At the r2SCAN+rVV10 level, Mg2TeI2 in R-3m shows a Mg–I nearest-neighbor distance of 2.92 angstrom and a Mg–Te nearest-neighbor distance of 2.96 angstrom. According to r2SCAN+rVV10, rhombohedral Tb7RuI12 in No. 148 (remark: 4f levels left out) has a D(E$_{F}$) with spin-orbit interaction of 0.31 per eV per atom. At the r2SCAN+rVV10 shifted to the HSE06 gap level, C$_{14}$H$_{10}$N$_{2}$O$_{2}$ in P$\bar{1}$, #2 shows a refractive index extrapolated to infinite wavelength of 2.00, an ion-clamped dielectric constant of 4.01, a RI at 589 nm of 2.30, a long-wavelength birefringence of 0.918, a birefringence (λ = 589 nm) of 1.477 and a lowest photon energy with direct absorption coefficient α$_{dir}$ ≥ 1 μm⁻¹ of 2.48 eV. At the r²SCAN level, Pt$_{2}$NiFe in Pmmm, #47 shows a shear elastic modulus of 92.3 GPa, an E-modulus of 244 GPa, a Poisson's ratio of 0.32, a density ρ of 15.5 g/cm^3, a B of 224 GPa and a universal anisotropy index A^U of 0.70. When Pt2NiFe (ferronickelplatinum, P4/mmm) is measured, the density is 15.39 g/cm³. At the r²SCAN level, the 119Sn Mössbauer spectrum of Ca4Tl3Sn in P4/mmm shows an isomer shift (IS) at the Sn site relative to CaSnO$_{3}$ or SnO$_{2}$ of 2.26 mm/s, an electric quadrupole splitting at the tin nucleus of 0.39 mm/s, an EFG tensor eigenvalue V$_{zz}$ for Sn of -4.74 ×10²¹ V/m² and an asymmetry parameter of the electric field gradient at Sn of 0.00. At the r2SCAN+rVV10 level, TaWSe4 in P-6m2 shows a volume-normalised absorption cross-section of a small spherical particle in water over 400–700 nm of 4.9 μm²/μm³ and a volume-normalised absorption cross-section of a small spherical particle in water over 700–1350 nm of 2.2 μm²/μm³. According to r²SCAN, SrYIn4O8 in R3m has a Re(ε) at 633 nm of 1.2 and an ε″(633 nm) of 1.7. At the r2SCAN+U+rVV10 shifted to the HSE06 gap level, Mo$_{3}$SeCl$_{7}$ in Cm, #8 shows an index of refraction at 589 nm almost perpendicular to the ab-plane of 2.44, a refractive index for 589 nm light polarised at an angle of 8° to the a-axis of 2.66 and an index of refraction along b at a wavelength of 589 nm of 3.18. At the r2SCAN+rVV10 level, C3H16Cd2N2O14S3 in P-1 shows a single-crystal elastic constant C45 of -3.7 GPa, a single-crystal elastic constant C46 of -3.5 GPa and a single-crystal elastic constant C56 of 0.0 GPa. According to r²SCAN, GaIrRuY$_{2}$ in Imm2, #44 has an E$_{form}$ of -0.73 eV atom⁻¹. At the r²SCAN level, La$_{2}$SiO$_{5}$ in C2/c, #15 shows a r2SCAN E$_{g}$ w/o SOC of 4.50 eV. In experiments on La2SiO5 (P21/c), the optical gap is 4.94 eV (undoped, indirect-allowed Tauc plot, diffuse reflectance). At the r2SCAN+rVV10 level, AmAgFr$_{2}$Br$_{6}$ in Fm$\bar{3}$m, #225 shows an EFG tensor eigenvalue V$_{zz}$ for Fr of -0.66 ×10²¹ V/m², an asymmetry parameter of the electric field gradient at Fr of 0.04, an EFG tensor eigenvalue V$_{zz}$ for Ag of -0.27 ×10²¹ V/m², an asymmetry parameter of the electric field gradient at Ag of 0.39, an EFG tensor eigenvalue V$_{zz}$ for Br of 13.5 ×10²¹ V/m² and an asymmetry parameter of the electric field gradient at Br of 0.10.